- SiTeS (I212121, #24): DFT (PBEsol) longitudinal speed of sound in a polycrystal 3.312 km/s, transverse speed of sound in a polycrystal 1.983 km/s, elastic Debye temperature 216.9 K
- YCo4Ga (F-43m): SevenNet-0 (machine-learned potential) longitudinal speed of sound in a polycrystal 4.660 km/s, transverse speed of sound in a polycrystal 1.726 km/s, elastic Debye temperature 243.1 K
- Ta3Pt (Pm-3n, #223): PET-OMAD-S (machine-learned potential) longitudinal speed of sound in a polycrystal 4.431 km/s, transverse speed of sound in a polycrystal 2.329 km/s, elastic Debye temperature 302.4 K
- InGa2AlSbP3 (Pm, #6): PET-OMAD-S (machine-learned potential) longitudinal speed of sound in a polycrystal 5.008 km/s, transverse speed of sound in a polycrystal 2.732 km/s, elastic Debye temperature 317.5 K
- Na3SbS4 (P-43m, #215): PET-OMAD-S (machine-learned potential) longitudinal speed of sound in a polycrystal 4.205 km/s, transverse speed of sound in a polycrystal 2.382 km/s, elastic Debye temperature 257.9 K
- Mg2AuAs (Fm-3m, #225): DFT (PBEsol) longitudinal speed of sound in a polycrystal 4.095 km/s, transverse speed of sound in a polycrystal 2.172 km/s, elastic Debye temperature 274.2 K
- MgGeAsP (I212121, #24): DFT (PBEsol) longitudinal speed of sound in a polycrystal 5.232 km/s, transverse speed of sound in a polycrystal 2.755 km/s, elastic Debye temperature 321.5 K
- Mo3CP2 (R32, #155): DFT (PBEsol) longitudinal speed of sound in a polycrystal 7.677 km/s, transverse speed of sound in a polycrystal 4.293 km/s, elastic Debye temperature 607.5 K
- Hf4SiGe3 (Pm): DFT (PBEsol) longitudinal speed of sound in a polycrystal 4.741 km/s, transverse speed of sound in a polycrystal 2.698 km/s, elastic Debye temperature 343.8 K
- cubic TiS2 (Fd-3m, #227): DFT-LDA longitudinal speed of sound in a polycrystal 5.441 km/s, transverse speed of sound in a polycrystal 3.079 km/s, elastic Debye temperature 389.7 K [observed: TiS2 (P-3m1): Debye temperature = 234 K (calorimetric, from T^3 term below 7 K, low-temperature heat capacity)]
- Zn2Al3InO8 (R-3m, #166): DFT (PBEsol) longitudinal speed of sound in a polycrystal 7.572 km/s, transverse speed of sound in a polycrystal 4.152 km/s, elastic Debye temperature 634.5 K
- La3Pt6CuAu2 (C2/m): DFT (PBEsol) longitudinal speed of sound in a polycrystal 3.462 km/s, transverse speed of sound in a polycrystal 1.345 km/s, elastic Debye temperature 171.5 K